DFT results

Within HSE06 on r²SCAN geometries, an O atom (bonded to 2 In and 1 Ga; 3.23 Å from the defect) at an O vacancy holding two H (charge +2; as one H on metal and a hydroxyl; the missing O was bonded to 2 In and 1 Zn; nearest metals In at 2.0 Å, In at 2.3 Å, Zn at 2.7 Å, Ga at 3.4 Å and Ga at 3.6 Å) in a-InGaZnO₄ (remark: such values missed their lab check; a learned potential made the glass; the structure isn't a minimum in HSE06) is found to have an electric quadrupole coupling constant C_Q of the O-17 nucleus of 3.92 MHz. Within r²SCAN with HSE06 band edges, substitutional silicon on the zirconium site in baddeleyite (zirconium dioxide) (at the chemical-potential limit giving the lowest formation energy, Δμ(Si) = -7.11 eV, Δμ(Zr) = -9.04 eV (elemental references)) (remark: not checked against measurements) is found to have an E_f(q = 0, E_F = E_VBM) of 2.71 eV, an E_f(q = -1, E_F = E_VBM) of 7.33 eV, an E_f(q = -2, E_F = E_VBM) of 12.21 eV and a defect formation enthalpy with the Fermi energy at midgap of 2.71 eV. gaseous HfH3⁻ (singlet, anion of: hafnium trihydride) was studied in ωB97X-D3(BJ) (remark: a ground state's spin is unsure), where its zero-point energy equals 0.299 eV. An In atom (bonded to 6 O; 2.80 Å from the defect) at interstitial H (charge -1; as H on metal; nearest metals Zn at 1.6 Å, Zn at 1.8 Å, In at 2.6 Å, In at 2.8 Å and Zn at 3.2 Å) in amorphous InZnO_x (In/Zn = 1/1) was studied in HSE06 on r²SCAN geometries (remark: such values missed their lab check, which had only other elements; a learned potential made the glass; usually not the lowest form at this charge; includes a lasting rearrangement of the glass; the sign means little, as η is near 1), where its ¹¹⁵In NQCC (C_Q) equals 95 MHz.